1. bare Ge(001)-2×1 surface, reaction PH3(g) → PH2* + H* (dissociative adsorption; PH2 goes to the Ga atom and H to the Ge atom) at the two atoms of one dimer (bare Ge and bare Ga), 2.56 nm² cell: r2SCAN+rVV10 TS distance between the P and Ga atoms that become bonded 2.40 Å, TS distance between the H and Ge atoms that become bonded 1.83 Å, R(P-H) in the transition-state geometry, bond broken 1.72 Å, lower bound on the size of the imaginary frequency along the reaction coordinate at the TS 867 1/cm
2. clean GaAs(001) beta2(2x4), reaction PH2C(CH3)3(g) → PHC(CH3)3* + H* (dissociative adsorption; PHC(CH3)3 goes to the Ga atom and H to the As atom) at a threefold atom at the trench's edge and the dimer atom that it bears (bare Ga and bare As), 2.55 nm² cell: r2SCAN+rVV10 TS distance between the P and Ga atoms that become bonded 2.36 Å, TS distance between the H and As atoms that become bonded 1.77 Å, R(P-H) in the transition-state geometry, bond broken 1.79 Å, lower bound on the size of the imaginary frequency along the reaction coordinate at the TS 728 1/cm